{"formula": "Sb2 Se1 Te2", "sg": "P2_1/m, monoclinic", "case": "isolated sheet, 1-layer", "xc": "DFT (LDA)", "ionisation energy [eV]": 5.35}
{"formula": "Sb6S3Se2Te4", "sg": "Cm", "case": "sheet, 2 layers", "xc": "vdW-DF3-opt1", "remark": "doubtful", "ionisation energy [eV]": 5.07}
{"formula": "RaO", "sg": "Fm-3m", "case": "(110) surface, 16.0 Å film", "xc": "N12-SX", "ionisation energy [eV]": 2.92}
{"formula": "(001) wolframite-type GaTaO4 surface", "case": "7.4 Å slab", "xc": "DFT (LDA)", "ionisation energy [eV]": 6.91}
{"formula": "(110) At1 H4 N1 surface", "sg": "P-43m, cubic", "case": "15.4 Å slab", "xc": "hybrid DFT (HSE06)", "ionisation energy [eV]": 5.44}
{"formula": "cesium mercury phosphide (Cs4HgP2)", "sg": "R-3m, rhombohedral", "case": "(11-20) surface, 9.2 Å slab", "xc": "DFT-PBEsol", "ionisation energy [eV]": 2.44}
{"formula": "(010) F1 La1 O4 Te1 surface", "sg": "C2/m, monoclinic", "case": "7.6 Å slab", "xc": "hybrid DFT (HSE06)", "ionisation energy [eV]": 8.52}
{"formula": "(110) At1 P1 Zn2 surface", "sg": "I-42d, tetragonal", "case": "4.2 Å slab", "xc": "mBEEF", "ionisation energy [eV]": 6.08}
{"formula": "S1 Sb2 Se2", "sg": "R3m, rhombohedral", "case": "isolated sheet, thickness of 2 layers", "xc": "TASK", "remark": "doubtful", "ionisation energy [eV]": 5.80}
{"formula": "(11-20) Ga1 Ge1 In1 Te3 surface", "sg": "P3m1, trigonal", "case": "4.2 Å slab", "xc": "hybrid DFT (HSE06)", "remark": "doubtful: this k-mesh is coarse for a metal", "ionisation energy [eV]": 5.30}
{"formula": "(11-20) Cd1 In1 S1 Sb1 surface", "sg": "R3m, rhombohedral", "case": "11.0 Å slab", "xc": "TM", "ionisation energy [eV]": 4.96}
{"formula": "strontium lanthanum gallium oxide (SrLaGaO4)", "sg": "I4mm, tetragonal", "case": "(100) surface, 3.8 Å slab", "xc": "r2SCAN+D3(BJ)-ATM", "ionisation energy [eV]": 4.77}
{"formula": "francium lutetium selenide (FrLuSe2)", "sg": "R-3m, rhombohedral", "case": "(11-20) surface, 4.1 Å slab", "xc": "DFT (r2SCAN)", "ionisation energy [eV]": 5.02}
{"formula": "lithium tantalum oxide (LiTaO2)", "sg": "P6_3/mmc, hexagonal", "case": "(11-20) surface, 7.2 Å slab", "xc": "DFT-PBEsol", "ionisation energy [eV]": 3.19}
{"formula": "platinum tin selenide (PtSnSe)", "case": "thin film exposing the (100) face, thickness ≈ 9 Å, Si substituted for the outermost Sn", "xc": "DFT-PBEsol", "ionisation energy [eV]": 4.90}
{"formula": "magnesium mercury sulfide (MgHgS2)", "sg": "Cm, monoclinic", "case": "(010) surface, 5.7 Å slab", "xc": "hybrid DFT (HSE06)", "ionisation energy [eV]": 6.32}
{"formula": "Pb5CdS6", "sg": "P-3m1", "case": "(10-10) surface, 10.7 Å film", "xc": "DFT-PBEsol", "ionisation energy [eV]": 4.88}
{"formula": "NaSnBr3", "case": "sheet", "xc": "HISS+SOC", "ionisation energy [eV]": 7.00}
{"formula": "Mo2 S1 Se1 Te2", "sg": "Cm, monoclinic", "case": "isolated sheet, thickness of 3 layers", "xc": "HSE06+D3", "remark": "doubtful", "ionisation energy [eV]": 5.47}
{"formula": "cesium beryllium fluoride (CsBeF3)", "sg": "P2_12_12_1, orthorhombic", "case": "(001) surface, 12.9 Å slab", "xc": "hybrid DFT (HSE06)", "ionisation energy [eV]": 8.69}
{"formula": "K3InBr4", "sg": "I4/mmm", "case": "(100) surface, 16.3 Å film", "xc": "hybrid DFT (HSE06)", "ionisation energy [eV]": 5.03}
{"formula": "Al2GaP2As", "sg": "Imm2", "case": "(010) surface, 5.9 Å film", "xc": "DFT (r2SCAN)", "ionisation energy [eV]": 5.68}
{"formula": "indium niobium oxide (InNbO3)", "sg": "R-3, rhombohedral", "case": "isolated sheet, thickness of 4 layers", "xc": "mBEEF", "ionisation energy [eV]": 4.43}
{"formula": "cadmium arsenide (CdAs2)", "sg": "P4_12_12, tetragonal", "case": "(001) surface, 5.1 Å slab", "xc": "WC", "ionisation energy [eV]": 4.57}
{"formula": "barium vanadium cobalt oxide (BaV2CoO8)", "sg": "P-3, trigonal", "case": "(11-20) surface, 7.7 Å slab", "xc": "DFT (r2SCAN)", "ionisation energy [eV]": 6.79}
{"formula": "strontium calcium telluride (SrCaTe4)", "sg": "P4/nbm, tetragonal", "case": "(100) surface, 6.8 Å slab", "xc": "DFT-PBEsol", "ionisation energy [eV]": 5.25}
{"formula": "Li-Ca-Bi compound LiCaBi", "sg": "Pnma, orthorhombic", "case": "(100) surface, 7.7 Å slab", "xc": "rMS-RPBEl", "ionisation energy [eV]": 3.43}
{"formula": "(010) arsenopyrite-type FeAsSe surface", "case": "14.5 Å slab", "xc": "HISS", "ionisation energy [eV]": 4.97}
{"formula": "(010) S1 Se3 Zn4 surface", "sg": "Cm, monoclinic", "case": "7.9 Å slab", "xc": "hybrid DFT (HSE06)", "ionisation energy [eV]": 6.44}
{"formula": "CuGaOS", "sg": "P21/c", "case": "(001) surface, 8.8 Å film", "xc": "hybrid DFT (HSE06)", "ionisation energy [eV]": 5.97}
{"formula": "Bi1 Sb1 Sn1 Te4", "sg": "P2/m, monoclinic", "case": "isolated sheet, thickness of 2 layers", "xc": "hybrid DFT (HSE06)", "ionisation energy [eV]": 5.04}
{"formula": "mercury zinc sulfide (HgZn2S3)", "sg": "P2_1, monoclinic", "case": "(110) surface, 11.4 Å slab", "xc": "vdW-DF3-opt1", "ionisation energy [eV]": 6.06}